DFT results

As dangling bond (backed by two Ga and one In) with Se in place of the As near the interface of Al2O3 on In0.5Ga0.5As(110), 0.6 Å inside In0.5Ga0.5As from interface 1, the top In0.5Ga0.5As (110) surface capped by Al2O3 by HISS (remark: one site in one model; shallow levels aren't counted) => stable charge across the gap of In0.5Ga0.5As 0.00 e